DFT results

triclinic C₁₄H₁₄ClN₃O (#2); r2SCAN+rVV10; occupation n_2p per N atom: 3.7; centre of gravity of the occupied N 2p states with respect to the top of the valence band: -5.03 eV; occupation n_3p per Cl atom: 5.1; centre of gravity of the occupied Cl 3p states with respect to the top of the valence band: -3.67 eV
Ti2V2Co (I4/mmm); r²SCAN; Drude plasma frequency: 3.99 eV; v_F,rms: 2.80 ×10⁵ m/s; bulk resistivity × electron mean free path: 9.18 ×10⁻¹⁶ Ω m²; plasma frequency along the direction where it is lowest: 1.88 eV; largest principal plasma frequency: 4.70 eV; ρλ along the most favorable axis: 6.61 ×10⁻¹⁶ Ω m²
monoclinic Ga₂NiO₆V (#15); r2SCAN+U; occupation n_3d per V atom: 2.9; centre of gravity of the occupied V 3d states with respect to the top of the valence band: -3.15 eV; occupation n_2p per O atom: 5.0; centre of gravity of the occupied O 2p states with respect to the top of the valence band: -3.44 eV
rhombohedral ordered Y₂Se₀.₂₅S₀.₇₅ (#166); r2SCAN+rVV10; bulk resistivity times mean free path along the axis where the product is largest: 38.3 ×10⁻¹⁶ Ω m²
monoclinic Cu₄Ga₇La₃ (#12); r²SCAN; Re(ε) at 633 nm: -4.6; Im(ε) at 633 nm: 24
monoclinic F₂FrLi (#15); r2SCAN shifted to the HSE06 gap + SOC; refractive index at 589 nm at 5° to the c axis: 1.55; RI at 589 nm (almost normal to the bc plane): 1.56; RI at 589 nm (along b): 1.56
hexagonal AlC₂InTa₄ (#187); r²SCAN; DOS at the Fermi level (SOC included): 0.43 per eV per atom
tetragonal ClGaO₃Sr₂ (#129); r²SCAN; electron effective mass m*: 0.43 m₀
hexagonal perovskite Ba₅O₁₅Ta₄; r2SCAN + SOC; VB spin splitting: 0.00 meV; spin-splitting parameter α of the valence band: 0.00 eV Å; Δ_SO (conduction band): 0.34 eV; SOC-induced conduction-band spin splitting: 0.00 meV; linear spin-splitting coefficient of the conduction band: 0.00 eV Å
trigonal Cl₆CsHfTl (#163); r2SCAN+rVV10; occupation n_5p per Cs atom: 6.0; centre of gravity of the occupied Cs 5p states with respect to the top of the valence band: -6.17 eV; occupation n_6s per Tl atom: 2.0; centre of gravity of the occupied Tl 6s states with respect to the top of the valence band: -2.53 eV; occupation n_6p per Tl atom: 0.7; occupation n_5d per Hf atom: 2.4
V10Ge6C (P-31m); r²SCAN; average Bader charge of V: 0.93 e; average Bader charge of Ge: -1.24 e; average Bader charge of C: -1.79 e
orthorhombic CuGe₂Ni₅ (#55); r²SCAN; unscreened free-electron (Drude) plasma energy: 3.49 eV; minimum unscreened plasma energy over polarizations: 3.25 eV; lowest volume plasmon energy E_p: 18.46 eV; Q_LSP (−ε′/ε″) at 633 nm: 0.55; α_s (opaque sample): 36 %; visible light transmittance of a 10 nm film: 24 %
trigonal CGaNbV (#164); r²SCAN; occupation n_4d per Nb atom: 4.1; centre of gravity of the occupied Nb 4d states with respect to the Fermi energy: -3.40 eV; occupation n_3d per V atom: 3.9; centre of gravity of the occupied V 3d states with respect to the Fermi energy: -2.54 eV; occupation n_4s per Ga atom: 1.1; centre of gravity of the occupied Ga 4s states with respect to the Fermi energy: -6.48 eV
SrLa2Pd4Ge4 (Immm); r²SCAN; occupation n_5d per La atom: 2.0; centre of gravity of the occupied La 5d states with respect to the Fermi energy: -2.39 eV; occupation n_4f per La atom: 0.2; centre of gravity of the occupied La 4f states with respect to the Fermi energy: -1.85 eV; occupation n_4d per Pd atom: 9.3; centre of gravity of the occupied Pd 4d states with respect to the Fermi energy: -3.38 eV
trigonal CdO₆SbTa (#163); r²SCAN; V/N: 12.9 Å^3/atom
hexagonal AuC₂InV₄ (#187); r²SCAN; Drude plasma frequency: 3.25 eV; v_F,rms: 3.04 ×10⁵ m/s; bulk resistivity × electron mean free path: 15.2 ×10⁻¹⁶ Ω m²; plasma frequency along the direction where it is lowest: 2.79 eV; largest principal plasma frequency: 3.45 eV; ρλ along the most favorable axis: 13.0 ×10⁻¹⁶ Ω m²
monoclinic Cl₈MnNa₂Np (#10); r2SCAN+U; energy above the convex hull: 37 meV per atom; crystallographic density D_x: 3.22 g cm⁻³
tetragonal Rh₅ScY₄ (#123); r²SCAN; average Bader charge of Y: 1.60 e; average Bader charge of Sc: 1.59 e; average Bader charge of Rh: -1.60 e
C2H3CuN4S (P21/c); r2SCAN+rVV10; m_e* along b: 2.9 m₀; electron m* at 12° relative to the a axis: 3.1 m₀; electron effective mass in a direction tilted 12 degrees from the perpendicular to the ab plane: 23 m₀
cubic BHfN₃Zr₃ (#221); r²SCAN; shortest Hf–N distance: 2.32 angstrom; shortest Zr–B distance: 2.32 angstrom
tetragonal Ba₂OSc₂Sn₂ (#139); r²SCAN; occupation n_5p per Ba atom: 6.0; centre of gravity of the occupied Ba 5p states with respect to the Fermi energy: -14.13 eV; occupation n_3d per Sc atom: 1.6; centre of gravity of the occupied Sc 3d states with respect to the Fermi energy: -2.57 eV; occupation n_5s per Sn atom: 1.6; centre of gravity of the occupied Sn 5s states with respect to the Fermi energy: -7.26 eV
tetragonal Ca₄CuGa (#97); r²SCAN; V/N: 29.8 Å^3/atom
monoclinic CrF₈In₂ (#12); r2SCAN+U; theoretical energy band gap: 0.35 eV
C18H34MnN4O14 (P-1); r2SCAN+rVV10; Curie-Weiss temperature θ_CW: -0.16 K